Calculated properties

[PBEsol] GaInO3 (R3c), (11-20) surface, 5.3 Å film: calculated band gap = 1.4 eV; vs experimental value: bulk GaInO3 (β-Ga2O3 type, C2/m): band gap 3.3 eV (approximate)
[PBE0@PBE] SnPb3O4 (#6), 2D slab, 2-layer: calculated band gap = 3.2 eV